Relaxed structures from a DFT study of Mn substituting for Ni at the Σ5 (310)[001] symmetric tilt grain boundary in fluorite NiSi2

They can include metastable forms and reference structures, such as a clean host or a free molecule. Learned potentials proposed many of the starting structures, and made any amorphous part.

A periodic cell (MnNi55Si112), relaxed in r2SCAN with the first 26 atoms held:
168
Lattice="5.3861 8.5162 0 -5.3861 8.5162 0 0 0 24.5604" pbc="T T T"
Ni -2.555 5.174 0.981
Ni 2.831 5.174 0.981
Si -3.897 9 1.099
Si 1.489 9.001 1.099
Si -1.43 9.138 1.162
Si 3.956 9.138 1.162
Ni 0.074 2.162 1.95
Ni 0.074 10.678 1.95
Ni -0.148 6.167 22.592
Ni -0.148 14.683 22.592
Si -3.992 10.443 22.722
Si 1.394 10.443 22.722
Si -1.388 10.543 22.737
Si 3.998 10.544 22.737
Si -1.474 4.523 23.595
Si -1.474 13.039 23.595
Si 1.407 4.787 23.678
Ni -2.56 8.873 23.684
Ni 2.826 8.874 23.684
Si 1.407 13.303 23.678
Ni -4.142 7.049 24.383
Si -1.248 7.027 24.362
Ni 1.244 7.049 24.383
Si 4.138 7.027 24.362
Si 0.133 2.947 24.469
Si 0.133 11.463 24.469
Si -3.949 6.647 2.03
Si 1.437 6.647 2.03
Si -1.296 6.661 2.139
Si 4.09 6.662 2.14
Si -1.29 3.991 2.631
Si 1.47 3.996 2.639
Si -1.289 12.508 2.629
Si 1.47 12.513 2.638
Ni -2.604 8.312 3.022
Ni 2.782 8.312 3.022
Ni 0.088 5.718 3.652
Si -3.969 10.017 3.688
Si -1.242 10.018 3.717
Si 1.416 10.015 3.689
Si 4.143 10.019 3.717
Ni 0.088 14.234 3.651
Ni -2.605 11.724 4.501
Ni 2.776 11.723 4.501
Si -3.977 7.414 4.584
Si -1.238 7.434 4.626
Si 1.41 7.414 4.585
Si 4.148 7.434 4.627
Si -1.27 4.876 5.323
Si 1.44 4.874 5.321
Si -1.268 13.394 5.325
Si 1.438 13.391 5.322
Ni 0.106 0.618 5.43
Ni 0.105 9.133 5.433
Si -1.271 2.313 6.204
Si -3.92 10.83 6.21
Si -1.268 10.832 6.206
Si 1.463 10.831 6.212
Ni -2.621 6.558 6.265
Ni 2.767 6.559 6.267
Ni 0.088 4.014 6.988
Ni 0.089 12.535 6.996
Si -3.955 8.266 7.115
Si -1.257 8.262 7.11
Si 1.429 8.263 7.118
Si 4.132 8.265 7.11
Si -1.258 5.676 7.909
Si 1.407 5.685 7.914
Ni -2.57 9.947 7.923
Ni 2.812 9.946 7.923
Si -1.257 14.198 7.915
Si 1.41 14.207 7.921
Si 1.45 3.146 8.684
Si -1.24 3.156 8.711
Si -1.238 11.672 8.718
Si 1.454 11.666 8.687
Ni 0.048 7.379 8.773
Ni 0.053 15.902 8.774
Ni 2.78 4.808 9.549
Ni -2.599 4.811 9.552
Si -3.951 9.081 9.601
Si 1.431 9.075 9.598
Si -1.295 9.119 9.81
Si 4.087 9.109 9.809
Ni 0.156 2.34 10.303
Ni 0.164 10.857 10.304
Si -1.389 6.586 10.445
Si -3.993 6.486 10.469
Si 1.403 6.484 10.458
Si 4.012 6.569 10.451
Si 1.482 3.975 11.303
Si 1.475 12.518 11.309
Si -1.389 3.723 11.39
Ni 2.578 8.147 11.405
Ni -2.802 8.162 11.411
Si -1.378 12.259 11.388
Si -4.147 9.977 12.092
Ni -1.199 9.995 12.118
Si 1.3 10.019 12.072
Ni 4.161 9.967 12.102
Si -0.113 5.567 12.184
Si -0.118 14.1 12.245
Ni -2.837 11.84 13.23
Ni 2.595 11.842 13.237
Si 1.443 7.9 13.437
Si 3.944 7.966 13.395
Si -1.469 8.055 13.388
Si -3.939 7.806 13.466
Ni -0.062 6.345 14.226
Si -1.418 10.43 14.318
Si 3.963 10.36 14.303
Mn -0.057 14.855 14.301
Si -4.068 10.358 14.42
Si 1.297 10.416 14.417
Si -1.466 4.512 14.915
Si 1.318 4.516 14.901
Si -1.449 13.07 14.917
Si 1.305 13.069 14.902
Ni 2.571 8.748 15.297
Ni -2.728 8.751 15.305
Ni -0.074 2.794 15.921
Si -4.121 7.017 15.994
Si -1.405 7.018 15.965
Si 1.257 7.014 15.991
Si 3.971 7.021 15.958
Ni -0.076 11.304 15.954
Ni -2.721 5.306 16.803
Ni 2.575 5.304 16.802
Si 3.979 9.606 16.849
Si -4.128 9.587 16.898
Si -1.382 9.618 16.88
Si 1.235 9.6 16.915
Si -1.405 3.632 17.607
Si 1.261 3.629 17.611
Si -1.428 12.177 17.586
Si 1.284 12.174 17.586
Ni -0.091 7.881 17.724
Ni -0.096 16.439 17.743
Si -1.435 6.186 18.506
Si 1.267 6.185 18.5
Ni -2.752 10.482 18.543
Ni 2.631 10.482 18.54
Si -1.454 14.72 18.466
Si 1.285 14.722 18.463
Ni -0.076 4.476 19.306
Ni -0.075 13.021 19.271
Si -4.116 8.777 19.399
Si -1.422 8.767 19.389
Si 1.274 8.767 19.381
Si 3.963 8.777 19.407
Si -1.404 2.817 20.204
Si 1.277 2.826 20.201
Ni -2.801 7.083 20.203
Ni 2.587 7.081 20.203
Si -1.394 11.349 20.19
Si 1.268 11.357 20.185
Si -1.445 5.36 20.972
Si 1.256 5.353 20.999
Ni -0.037 9.644 21.047
Si -1.436 13.88 20.961
Si 1.249 13.873 20.989
Ni -0.038 1.129 21.069
Ni -2.764 12.218 21.841
Ni 2.607 12.219 21.841
Si -1.415 7.946 21.875
Si 3.97 7.943 21.877
Si -4.077 7.906 22.082
Si 1.309 7.908 22.082

A periodic cell (MnNi55Si112), relaxed in r2SCAN with the first 26 atoms held:
168
Lattice="5.3861 8.5162 0 -5.3861 8.5162 0 0 0 24.5604" pbc="T T T"
Ni -2.555 5.174 0.981
Ni 2.831 5.174 0.981
Si -3.897 9 1.099
Si 1.489 9.001 1.099
Si -1.43 9.138 1.162
Si 3.956 9.138 1.162
Ni 0.074 2.162 1.95
Ni 0.074 10.678 1.95
Ni -0.148 6.167 22.592
Ni -0.148 14.683 22.592
Si -3.992 10.443 22.722
Si 1.394 10.443 22.722
Si -1.388 10.543 22.737
Si 3.998 10.544 22.737
Si -1.474 4.523 23.595
Si -1.474 13.039 23.595
Si 1.407 4.787 23.678
Ni -2.56 8.873 23.684
Ni 2.826 8.874 23.684
Si 1.407 13.303 23.678
Ni -4.142 7.049 24.383
Si -1.248 7.027 24.362
Ni 1.244 7.049 24.383
Si 4.138 7.027 24.362
Si 0.133 2.947 24.469
Si 0.133 11.463 24.469
Si -3.946 6.644 2.027
Si 1.434 6.646 2.034
Si -1.294 6.661 2.144
Si 4.088 6.658 2.136
Si -1.286 3.994 2.641
Si 1.468 4 2.645
Si -1.293 12.5 2.629
Si 1.475 12.503 2.636
Ni -2.606 8.31 3.02
Ni 2.782 8.309 3.019
Ni 0.091 14.209 3.622
Ni 0.089 5.719 3.659
Si -3.967 10.013 3.692
Si -1.247 10.02 3.71
Si 1.421 10.018 3.681
Si 4.141 10.013 3.72
Ni -2.609 11.721 4.499
Ni 2.781 11.719 4.504
Si -3.989 7.399 4.569
Si -1.242 7.439 4.642
Si 1.414 7.419 4.601
Si 4.165 7.421 4.608
Si -1.276 4.887 5.34
Si 1.448 4.884 5.339
Si -1.253 13.381 5.312
Si 1.429 13.38 5.314
Ni 0.104 0.602 5.424
Ni 0.106 9.151 5.401
Si -1.257 2.313 6.202
Si 1.448 2.317 6.199
Ni -2.654 6.552 6.243
Ni 2.811 6.55 6.235
Si -1.271 10.821 6.211
Si 1.468 10.814 6.222
Ni 0.088 4.013 6.968
Ni 0.091 12.527 6.994
Si -3.946 8.267 7.117
Si -1.252 8.26 7.123
Si 1.425 8.252 7.121
Si 4.121 8.261 7.112
Si -1.246 5.704 7.923
Si 1.401 5.722 7.914
Ni -2.605 9.98 7.909
Ni 2.839 9.969 7.925
Si -1.263 14.196 7.916
Si 1.421 14.201 7.922
Si -1.225 3.191 8.705
Si 1.437 3.188 8.678
Si 1.441 11.648 8.696
Si -1.232 11.655 8.721
Mn 0.06 7.394 8.759
Ni 0.057 15.906 8.78
Ni -2.623 4.793 9.571
Ni 2.806 4.8 9.564
Si -3.936 9.09 9.598
Si 1.412 9.066 9.586
Si -1.261 9.097 9.774
Si 4.078 9.123 9.806
Ni 0.16 2.349 10.31
Ni 0.158 10.88 10.337
Si 1.377 6.518 10.425
Si -1.343 6.601 10.412
Si 3.991 6.588 10.44
Si -3.961 6.492 10.455
Si 1.48 4.025 11.301
Si 1.478 12.524 11.322
Si -1.392 3.742 11.39
Ni -2.814 8.158 11.424
Ni 2.601 8.153 11.434
Si -1.391 12.259 11.401
Si -4.096 10.029 12.067
Ni -1.24 9.989 12.099
Si 1.309 10.014 12.052
Ni 4.152 10.005 12.109
Si -0.131 5.575 12.203
Si -0.119 14.107 12.191
Ni -2.822 11.87 13.256
Ni 2.566 11.867 13.264
Si -3.955 7.904 13.437
Si 1.435 7.889 13.43
Si -1.471 8.035 13.37
Si 3.919 8.046 13.392
Ni -0.067 6.352 14.25
Ni -0.063 14.874 14.241
Si -1.426 10.392 14.303
Si 3.961 10.396 14.317
Si -4.095 10.379 14.411
Si 1.288 10.369 14.399
Si -1.464 4.525 14.925
Si 1.301 4.53 14.912
Si -1.463 13.042 14.919
Si 1.301 13.044 14.91
Ni -2.776 8.729 15.294
Ni 2.606 8.728 15.298
Ni -0.078 2.806 15.938
Ni -0.079 11.319 15.929
Si -4.131 7.021 15.997
Si -1.413 7.025 15.972
Si 1.254 7.02 16.002
Si 3.975 7.025 15.967
Ni -2.771 5.316 16.787
Ni 2.619 5.315 16.785
Si -4.137 9.607 16.904
Si -1.403 9.624 16.859
Si 1.246 9.606 16.903
Si 3.98 9.626 16.863
Si 1.278 3.647 17.605
Si -1.428 3.65 17.604
Si -1.425 12.164 17.6
Si 1.274 12.161 17.6
Ni -0.098 7.904 17.715
Ni -0.097 16.421 17.71
Si -1.454 6.205 18.491
Si 1.279 6.206 18.485
Ni -2.755 10.48 18.544
Ni 2.628 10.481 18.546
Si -1.452 14.721 18.491
Si 1.277 14.722 18.485
Ni -0.077 4.505 19.277
Ni -0.078 13.019 19.276
Si -4.119 8.772 19.385
Si -1.422 8.773 19.396
Si 1.267 8.773 19.387
Si 3.964 8.774 19.393
Si -1.399 2.832 20.195
Si 1.27 2.841 20.192
Ni -2.804 7.086 20.205
Ni 2.584 7.087 20.204
Si -1.399 11.346 20.196
Si 1.269 11.355 20.193
Si -1.441 5.366 20.968
Si 1.251 5.358 20.995
Si -1.441 13.882 20.967
Si 1.25 13.873 20.994
Ni -0.039 1.132 21.052
Ni -0.039 9.647 21.054
Ni -2.772 12.22 21.838
Ni 2.614 12.221 21.839
Si -1.415 7.946 21.876
Si 3.971 7.947 21.876
Si -4.078 7.91 22.084
Si 1.309 7.909 22.083

A periodic cell (MnNi55Si112), relaxed in r2SCAN with the first 26 atoms held:
168
Lattice="5.3861 8.5162 0 -5.3861 8.5162 0 0 0 24.5604" pbc="T T T"
Ni -2.555 5.174 0.981
Ni 2.831 5.174 0.981
Si -3.897 9 1.099
Si 1.489 9.001 1.099
Si -1.43 9.138 1.162
Si 3.956 9.138 1.162
Ni 0.074 2.162 1.95
Ni 0.074 10.678 1.95
Ni -0.148 6.167 22.592
Ni -0.148 14.683 22.592
Si -3.992 10.443 22.722
Si 1.394 10.443 22.722
Si -1.388 10.543 22.737
Si 3.998 10.544 22.737
Si -1.474 4.523 23.595
Si -1.474 13.039 23.595
Si 1.407 4.787 23.678
Ni -2.56 8.873 23.684
Ni 2.826 8.874 23.684
Si 1.407 13.303 23.678
Ni -4.142 7.049 24.383
Si -1.248 7.027 24.362
Ni 1.244 7.049 24.383
Si 4.138 7.027 24.362
Si 0.133 2.947 24.469
Si 0.133 11.463 24.469
Si -3.952 6.645 2.03
Si 1.44 6.649 2.03
Si -1.293 6.659 2.14
Si 4.089 6.662 2.139
Si -1.288 3.992 2.627
Si 1.472 3.994 2.641
Si -1.291 12.506 2.632
Si 1.47 12.513 2.634
Ni -2.605 8.309 3.023
Ni 2.783 8.311 3.023
Ni 0.097 5.714 3.648
Ni 0.083 14.23 3.65
Si -3.969 10.014 3.69
Si -1.243 10.015 3.719
Si 1.417 10.013 3.689
Si 4.146 10.014 3.719
Ni -2.607 11.718 4.51
Ni 2.781 11.722 4.487
Si -3.979 7.408 4.583
Si -1.231 7.428 4.621
Si 1.415 7.411 4.59
Si 4.148 7.433 4.631
Si -1.259 4.865 5.316
Si 1.444 4.877 5.328
Si -1.27 13.394 5.329
Si 1.437 13.38 5.315
Ni 0.107 0.614 5.439
Ni 0.109 9.129 5.436
Si -1.268 2.32 6.198
Ni -2.611 6.537 6.242
Si -3.919 10.823 6.222
Si -1.264 10.825 6.211
Si 1.466 10.833 6.2
Ni 2.771 6.561 6.272
Ni 0.092 4.016 6.995
Ni 0.091 12.53 6.991
Si -1.26 8.246 7.098
Si -3.935 8.25 7.102
Si 1.435 8.269 7.137
Si 4.13 8.268 7.132
Si -1.263 5.669 7.911
Si 1.415 5.689 7.932
Ni -2.563 9.928 7.929
Ni 2.812 9.969 7.905
Si -1.25 14.199 7.924
Si 1.425 14.192 7.905
Si -1.236 3.147 8.724
Si 1.461 3.141 8.68
Si -1.225 11.657 8.716
Si 1.45 11.659 8.694
Ni 0.035 7.373 8.761
Ni 0.09 15.892 8.75
Ni 2.799 4.788 9.545
Ni -2.603 4.81 9.564
Si 1.454 9.048 9.626
Si -3.958 9.07 9.6
Si -1.27 9.116 9.81
Si 4.086 9.099 9.816
Ni 0.174 2.349 10.307
Ni 0.168 10.869 10.33
Si -1.362 6.575 10.441
Si 4.026 6.572 10.445
Si -4.001 6.484 10.462
Si 1.427 6.507 10.472
Si 1.494 4.024 11.303
Si 1.512 12.486 11.33
Si -1.391 3.72 11.417
Ni -2.798 8.134 11.409
Mn 2.645 8.133 11.399
Si -1.394 12.271 11.391
Si -4.022 10.049 12.041
Si 1.414 10.011 12.023
Ni -1.283 10.009 12.086
Ni 4.224 10.024 12.14
Si -0.126 5.545 12.195
Si -0.058 14.047 12.209
Ni -2.822 11.861 13.268
Ni 2.587 11.87 13.306
Si -3.965 7.904 13.432
Si 1.458 7.856 13.362
Si -1.472 8.041 13.378
Si 3.928 8.018 13.356
Ni -0.074 6.352 14.23
Ni -0.044 14.852 14.245
Si -1.415 10.388 14.305
Si 3.97 10.383 14.333
Si -4.142 10.365 14.389
Si 1.256 10.352 14.373
Si -1.464 4.522 14.938
Si 1.293 4.527 14.91
Si -1.461 13.036 14.919
Si 1.315 13.034 14.933
Ni -2.782 8.737 15.288
Ni 2.6 8.715 15.275
Si 3.971 7.021 15.943
Ni -0.074 11.323 15.935
Ni -0.078 2.812 15.956
Si -4.124 7.018 15.995
Si -1.414 7.027 15.959
Si 1.254 7.017 15.974
Ni -2.763 5.322 16.8
Ni 2.616 5.316 16.781
Si -4.137 9.611 16.901
Si -1.406 9.626 16.854
Si 1.256 9.607 16.888
Si 3.967 9.623 16.854
Si 1.281 3.647 17.609
Si -1.426 3.654 17.614
Si -1.427 12.165 17.596
Si 1.278 12.164 17.602
Ni -0.095 7.906 17.697
Ni -0.103 16.422 17.696
Si -1.447 6.209 18.493
Si 1.279 6.209 18.477
Ni -2.752 10.479 18.546
Ni 2.628 10.484 18.545
Si -1.454 14.723 18.483
Si 1.274 14.726 18.483
Ni -0.072 4.508 19.283
Ni -0.08 13.021 19.273
Si -4.121 8.772 19.378
Si -1.418 8.772 19.389
Si 1.265 8.774 19.376
Si 3.964 8.774 19.386
Si -1.398 2.832 20.195
Si 1.272 2.839 20.192
Ni -2.804 7.089 20.202
Ni 2.583 7.089 20.2
Si -1.398 11.346 20.196
Si 1.267 11.357 20.191
Ni -0.039 1.13 21.048
Si -1.443 5.368 20.968
Si 1.254 5.361 20.995
Si -1.442 13.884 20.964
Si 1.25 13.875 20.992
Ni -0.038 9.645 21.051
Ni -2.771 12.221 21.839
Ni 2.613 12.221 21.838
Si -1.416 7.947 21.875
Si 3.97 7.947 21.874
Si -4.077 7.91 22.083
Si 1.31 7.909 22.082

A periodic cell (MnNi55Si112), relaxed in r2SCAN with the first 26 atoms held:
168
Lattice="5.3861 8.5162 0 -5.3861 8.5162 0 0 0 24.5604" pbc="T T T"
Ni -2.555 5.174 0.981
Ni 2.831 5.174 0.981
Si -3.897 9 1.099
Si 1.489 9.001 1.099
Si -1.43 9.138 1.162
Si 3.956 9.138 1.162
Ni 0.074 2.162 1.95
Ni 0.074 10.678 1.95
Ni -0.148 6.167 22.592
Ni -0.148 14.683 22.592
Si -3.992 10.443 22.722
Si 1.394 10.443 22.722
Si -1.388 10.543 22.737
Si 3.998 10.544 22.737
Si -1.474 4.523 23.595
Si -1.474 13.039 23.595
Si 1.407 4.787 23.678
Ni -2.56 8.873 23.684
Ni 2.826 8.874 23.684
Si 1.407 13.303 23.678
Ni -4.142 7.049 24.383
Si -1.248 7.027 24.362
Ni 1.244 7.049 24.383
Si 4.138 7.027 24.362
Si 0.133 2.947 24.469
Si 0.133 11.463 24.469
Si -3.949 6.65 2.03
Si 1.437 6.649 2.029
Si -1.299 6.665 2.139
Si 4.089 6.665 2.139
Si -1.289 3.993 2.63
Si 1.469 4 2.636
Si -1.288 12.511 2.629
Si 1.469 12.515 2.639
Ni -2.604 8.316 3.023
Ni 2.781 8.317 3.02
Ni 0.086 5.723 3.648
Ni 0.088 14.24 3.649
Si -3.969 10.02 3.688
Si -1.243 10.022 3.717
Si 1.416 10.02 3.689
Si 4.142 10.022 3.717
Ni -2.607 11.73 4.498
Ni 2.778 11.727 4.502
Si -3.977 7.419 4.585
Si -1.238 7.439 4.628
Si 1.408 7.42 4.581
Si 4.148 7.441 4.623
Si -1.272 4.885 5.321
Si 1.439 4.883 5.316
Si -1.268 13.4 5.32
Si 1.44 13.398 5.319
Ni 0.105 0.624 5.432
Ni 0.106 9.139 5.435
Si -1.268 2.322 6.206
Si 1.461 2.326 6.205
Si -1.269 10.84 6.202
Si 1.465 10.836 6.212
Ni -2.621 6.567 6.269
Ni 2.766 6.567 6.26
Ni 0.086 4.03 6.985
Ni 0.091 12.542 6.988
Si -3.958 8.273 7.119
Si -1.257 8.274 7.114
Si 1.432 8.273 7.118
Si 4.131 8.269 7.108
Si -1.257 5.689 7.916
Si 1.404 5.703 7.91
Ni -2.578 9.961 7.918
Ni 2.819 9.952 7.927
Si -1.257 14.206 7.907
Si 1.409 14.213 7.922
Si -1.234 3.167 8.713
Si 1.449 3.166 8.675
Si -1.246 11.691 8.705
Si 1.458 11.675 8.682
Ni 0.05 7.398 8.779
Ni 0.048 15.907 8.779
Ni 2.777 4.833 9.544
Ni -2.597 4.817 9.56
Si -3.953 9.089 9.599
Si 1.433 9.097 9.603
Si -1.309 9.13 9.802
Si 4.091 9.127 9.818
Ni 0.165 2.355 10.3
Ni 0.155 10.875 10.289
Si -3.981 6.494 10.462
Si 1.393 6.503 10.464
Si -1.387 6.598 10.452
Si 3.996 6.6 10.45
Si 1.483 4.005 11.297
Si 1.488 12.505 11.309
Si -1.388 3.717 11.408
Ni -2.807 8.152 11.412
Ni 2.567 8.176 11.422
Si -1.396 12.258 11.376
Si -4.068 10.041 12.059
Ni -1.234 10.009 12.086
Si 1.188 10 12.095
Ni 4.218 9.972 12.126
Si -0.125 5.569 12.189
Si -0.114 14.085 12.18
Ni -2.805 11.875 13.233
Ni 2.558 11.854 13.258
Si 3.914 8.028 13.388
Si -1.476 8.065 13.408
Si -3.954 7.903 13.472
Si 1.422 7.899 13.452
Ni -0.039 6.329 14.228
Ni -0.1 14.837 14.222
Si -1.448 10.372 14.327
Si 3.964 10.396 14.319
Si -4.065 10.369 14.429
Si 1.296 10.374 14.428
Si -1.474 4.545 14.927
Si 1.317 4.505 14.907
Si -1.471 13.008 14.917
Si 1.303 13.06 14.924
Mn -2.776 8.704 15.284
Ni 2.617 8.721 15.3
Ni -0.097 2.831 15.923
Ni -0.06 11.332 15.937
Si -4.127 7.023 15.989
Si -1.411 7.027 15.971
Si 1.249 7.009 16.001
Si 3.986 7.011 15.971
Ni -2.772 5.294 16.805
Ni 2.62 5.301 16.785
Si -4.115 9.578 16.891
Si -1.418 9.589 16.854
Si 1.239 9.597 16.907
Si 4.001 9.623 16.859
Si -1.431 3.637 17.609
Si 1.273 3.623 17.595
Si -1.423 12.143 17.599
Si 1.282 12.148 17.615
Ni -0.057 7.888 17.742
Ni -0.126 16.41 17.732
Si -1.447 6.202 18.48
Si 1.294 6.183 18.494
Si -1.461 14.704 18.496
Si 1.274 14.722 18.476
Ni -2.755 10.491 18.571
Ni 2.633 10.462 18.55
Ni -0.077 4.492 19.279
Ni -0.077 13.011 19.281
Si -4.121 8.771 19.369
Si -1.418 8.772 19.381
Si 1.283 8.758 19.404
Si 3.956 8.758 19.407
Si -1.396 2.821 20.193
Si 1.268 2.836 20.203
Ni -2.801 7.087 20.201
Ni 2.587 7.066 20.227
Si -1.397 11.344 20.205
Si 1.27 11.347 20.189
Si 1.248 5.347 20.998
Si -1.442 5.367 20.962
Si -1.437 13.87 20.973
Si 1.253 13.876 20.99
Ni -0.039 1.124 21.055
Ni -0.037 9.643 21.055
Ni 2.614 12.219 21.835
Si -1.417 7.944 21.872
Si 3.973 7.944 21.881
Ni -2.774 12.218 21.85
Si -4.076 7.906 22.08
Si 1.308 7.906 22.083

A periodic cell (MnNi55Si112), relaxed in r2SCAN with the first 26 atoms held:
168
Lattice="5.3861 8.5162 0 -5.3861 8.5162 0 0 0 24.5604" pbc="T T T"
Ni -2.555 5.174 0.981
Ni 2.831 5.174 0.981
Si -3.897 9 1.099
Si 1.489 9.001 1.099
Si -1.43 9.138 1.162
Si 3.956 9.138 1.162
Ni 0.074 2.162 1.95
Ni 0.074 10.678 1.95
Ni -0.148 6.167 22.592
Ni -0.148 14.683 22.592
Si -3.992 10.443 22.722
Si 1.394 10.443 22.722
Si -1.388 10.543 22.737
Si 3.998 10.544 22.737
Si -1.474 4.523 23.595
Si -1.474 13.039 23.595
Si 1.407 4.787 23.678
Ni -2.56 8.873 23.684
Ni 2.826 8.874 23.684
Si 1.407 13.303 23.678
Ni -4.142 7.049 24.383
Si -1.248 7.027 24.362
Ni 1.244 7.049 24.383
Si 4.138 7.027 24.362
Si 0.133 2.947 24.469
Si 0.133 11.463 24.469
Si -3.948 6.647 2.031
Si 1.437 6.643 2.029
Si -1.296 6.661 2.14
Si 4.092 6.656 2.138
Si -1.287 3.987 2.629
Si 1.472 3.995 2.643
Si -1.291 12.506 2.638
Si 1.469 12.508 2.636
Ni -2.604 8.312 3.024
Ni 2.783 8.31 3.007
Ni 0.09 5.713 3.649
Si -3.966 10.02 3.695
Si -1.245 10.021 3.723
Si 1.413 10.004 3.684
Si 4.15 10.003 3.714
Ni 0.089 14.23 3.65
Ni -2.607 11.726 4.506
Ni 2.782 11.7 4.475
Si -3.976 7.407 4.586
Si -1.234 7.427 4.625
Si 1.407 7.417 4.57
Si 4.154 7.439 4.613
Si -1.278 4.86 5.304
Si 1.44 4.879 5.341
Si -1.267 13.398 5.341
Si 1.456 13.375 5.302
Ni 0.11 0.613 5.433
Ni 0.105 9.13 5.43
Si -1.277 2.303 6.201
Si 1.462 2.321 6.228
Ni 2.768 6.581 6.229
Si -1.264 10.838 6.219
Si 1.477 10.818 6.203
Ni -2.613 6.54 6.253
Ni 0.058 4.011 6.969
Ni 0.125 12.524 6.964
Si 1.428 8.249 7.122
Si 4.132 8.249 7.115
Si -3.94 8.26 7.106
Si -1.265 8.258 7.096
Si -1.241 5.682 7.917
Si 1.424 5.679 7.923
Ni -2.57 9.934 7.908
Ni 2.812 9.94 7.931
Si -1.262 14.185 7.915
Si 1.401 14.206 7.912
Si -1.233 3.162 8.713
Si 1.454 3.168 8.701
Si -1.24 11.694 8.72
Si 1.445 11.671 8.685
Ni 0.028 7.415 8.773
Ni 0.08 15.925 8.767
Mn 2.781 4.816 9.533
Ni -2.604 4.822 9.554
Si -3.951 9.113 9.585
Si 1.441 9.053 9.613
Si 4.082 9.081 9.819
Si -1.297 9.155 9.792
Ni 0.121 2.322 10.32
Ni 0.194 10.843 10.323
Si 1.432 6.471 10.435
Si 3.999 6.545 10.423
Si -1.373 6.594 10.442
Si -3.991 6.5 10.46
Si 1.498 4.027 11.271
Si -1.406 12.297 11.33
Si 1.477 12.521 11.308
Si -1.39 3.748 11.392
Ni -2.804 8.176 11.399
Ni 2.592 8.154 11.431
Ni -1.245 10.028 12.105
Si 1.312 10.025 12.08
Ni 4.142 10.004 12.128
Si -4.067 10.068 12.061
Si -0.11 5.581 12.192
Si -0.1 14.099 12.208
Ni -2.818 11.871 13.261
Ni 2.567 11.881 13.27
Si -3.955 7.918 13.422
Si 1.435 7.892 13.431
Si 3.915 8.037 13.384
Si -1.47 8.055 13.367
Ni -0.076 6.365 14.24
Ni -0.052 14.884 14.248
Si -1.429 10.401 14.314
Si 3.954 10.399 14.321
Si -4.093 10.383 14.412
Si 1.296 10.385 14.417
Si -1.463 4.533 14.924
Si 1.299 4.534 14.903
Si -1.465 13.047 14.912
Si 1.301 13.053 14.916
Ni -2.779 8.729 15.294
Ni 2.605 8.727 15.299
Ni -0.081 2.809 15.938
Ni -0.078 11.327 15.937
Si -4.127 7.024 16.006
Si -1.417 7.026 15.97
Si 1.247 7.022 15.995
Si 3.978 7.028 15.969
Ni -2.77 5.316 16.795
Ni 2.615 5.32 16.78
Si -4.14 9.608 16.902
Si -1.404 9.627 16.858
Si 1.246 9.607 16.905
Si 3.981 9.625 16.863
Si -1.429 3.649 17.606
Si 1.278 3.648 17.601
Si -1.43 12.169 17.6
Si 1.277 12.162 17.607
Ni -0.101 7.907 17.714
Ni -0.096 16.425 17.718
Si -1.452 6.206 18.493
Si 1.277 6.209 18.483
Ni -2.757 10.481 18.543
Ni 2.628 10.479 18.548
Si -1.454 14.723 18.488
Si 1.276 14.724 18.488
Ni -0.076 4.505 19.277
Ni -0.08 13.022 19.277
Si -4.117 8.774 19.388
Si -1.424 8.774 19.395
Si 1.266 8.771 19.386
Si 3.963 8.774 19.398
Si -1.398 2.831 20.195
Si 1.269 2.84 20.191
Ni -2.803 7.087 20.206
Ni 2.582 7.086 20.204
Si -1.399 11.347 20.194
Si 1.267 11.357 20.192
Si -1.441 5.367 20.968
Si 1.251 5.357 20.995
Si -1.443 13.883 20.968
Si 1.25 13.874 20.995
Ni -0.038 1.133 21.054
Ni -0.04 9.648 21.053
Ni -2.772 12.219 21.838
Ni 2.614 12.221 21.838
Si -1.415 7.947 21.877
Si 3.971 7.947 21.875
Si -4.079 7.91 22.084
Si 1.308 7.91 22.084
